Within GGA-PBEsol, an ultrathin sheet of NbMoTe4 is found to have a DOS within ~0.2 eV of E_F of 0.354 states/eV per atom.